Calculations on the reaction O-H* + Mo(NtBu)2(NMe2)2 → O-Mo(NtBu)(NHtBu)(NMe2)2* (Mo(NtBu)2(NMe2)2 = bis(tert-butylimido)bis(dimethylamido)molybdenum) on amorphous HfO2 with 6.7 OH per nm² (2.39 nm² cell) with HSE06-D3(BJ)//r²SCAN+rVV10 (remark: not checked against measurements; one patch of a glass that a learned potential made) yield a ΔEr for forming the adsorbed products from the non-interacting reactants of -1.94 eV.
Calculations on the reaction [C6H5N]H* + SiH(NMe2)3 → [C6H5N]SiH(NMe2)2* + HNMe2 (SiH(NMe2)3 = tris(dimethylamino)silane) at a full inhibitor layer of aniline (bound by aniline → C6H6N* + ½ H2; 2.7 per nm²) on bare W(110) (1.48 nm² cell, gas at 10 Pa) with transition-state theory on optB88-vdW//r²SCAN+rVV10 (remark: not checked against measurements; with estimated vibrations) yield a log10 k_fwd (k_fwd in s⁻¹, adsorbed reactant) at 250 °C of -9.2.
Calculations on H2 adsorbed on TiN(111), with a full layer of O in the places of the next N, and H on one O in three, carrying the product of Ru(chd)(CO)3 → Ru(chd)(CO)2* + CO (0.93 nm² slab cell, gas phase at 10 Pa) with transition-state theory on r²SCAN+rVV10 (remark: not checked against measurements) yield a base-10 logarithm of the equilibrium fractional coverage of the intact adsorbate at 250 °C, without reactions of -7.6.
With transition-state theory on rev-vdW-DF2//r²SCAN+rVV10, we obtain for the reaction Ru(acac)2(CO)2 → Ru(acac)2(CO)* + CO* (Ru(acac)2(CO)2 = bis(acetylacetonato)dicarbonylruthenium) at a full inhibitor layer of butanethiol (bound by BuSH → C4H9S* + ½ H2; 5.7 per nm²), less one molecule per cell, on bare Ru(0001) (1.57 nm² cell, gas at 10 Pa) (remark: not checked against measurements; a higher saddle may lie on the way; from a constrained structure, not a true saddle; the inhibitors move aside, over an unknown barrier; with estimated vibrations) an activation energy of the reaction from the adsorbed state, from the local Arrhenius slope at 250 °C of 2.97 eV, a log10 k_fwd (k_fwd in s⁻¹, adsorbed reactant) at 250 °C of -17.2 and a log10 of the site-normalized forward reaction rate in s⁻¹ at 250 °C, treating the reaction as irreversible of -26.4.